Computed values

HSE06, on the structure from r²SCAN predicts that Gd3ScO6 (space group Cmc21) has an electronic dielectric constant of 3.97.

r²SCANh gives Ag₂InGaO₄ (space group P3̄m1, trigonal) an electronic dielectric constant of 4.99, a min ω_opt(Γ) of 27 cm⁻¹ and a maximum zone-center phonon frequency with LO-TO splitting of 684 cm⁻¹.

r²SCANh gives Sc₂MoO₆ (space group P321, trigonal) an electronic dielectric constant of 4.99, a min ω_opt(Γ) of 34 cm⁻¹ and a maximum zone-center phonon frequency with LO-TO splitting of 836 cm⁻¹.

HSE06 hybrid DFT gives Li₂ZrTeO₆ (space group R3, rhombohedral) an electronic dielectric constant of 3.75, a min ω_opt(Γ) of 154 cm⁻¹ and a maximum zone-center phonon frequency with LO-TO splitting of 853 cm⁻¹.

r²SCANh predicts that Al₂Ge₂O₇ (space group C2/c, monoclinic) has an electronic dielectric constant of 2.88, a min ω_opt(Γ) of 106 cm⁻¹ and a maximum zone-center phonon frequency with LO-TO splitting of 1053 cm⁻¹.

r²SCANh predicts that Ca2InTaO6 (space group P21/c) has an electronic dielectric constant of 3.97, a min ω_opt(Γ) of 87 cm⁻¹ and a maximum zone-center phonon frequency with LO-TO splitting of 810 cm⁻¹.

r2SCAN meta-GGA predicts that zinc-blende BeS (space group F-43m) has an electronic dielectric constant of 4.93, a min ω_opt(Γ) of 560 cm⁻¹ and a maximum zone-center phonon frequency with LO-TO splitting of 671 cm⁻¹.

r²SCANh gives Sr₃Nb₂O₈ (space group R3̄m, rhombohedral) an electronic dielectric constant of 3.33, a min ω_opt(Γ) of -102 cm⁻¹ and a maximum zone-center phonon frequency with LO-TO splitting of 924 cm⁻¹.

r2SCAN meta-GGA gives GaAlSb2 (space group P-4m2) an electronic dielectric constant of 12.37.

r2SCAN meta-GGA gives CsAsF₄ (space group P2₁, monoclinic) an electronic dielectric constant of 2.16, a min ω_opt(Γ) of 24 cm⁻¹ and a maximum zone-center phonon frequency with LO-TO splitting of 652 cm⁻¹.

B3LYP predicts that SiSeS (space group P2₁/c, monoclinic) has an electronic dielectric constant of 2.64, a min ω_opt(Γ) of 45 cm⁻¹ and a maximum zone-center phonon frequency with LO-TO splitting of 587 cm⁻¹.

r2SCAN meta-GGA gives HfGeO4 (space group I41/a) an electronic dielectric constant of 4.34, a lowest optic-mode frequency ω_opt,min of 144 cm⁻¹ and a maximum zone-center phonon frequency with LO-TO splitting of 830 cm⁻¹.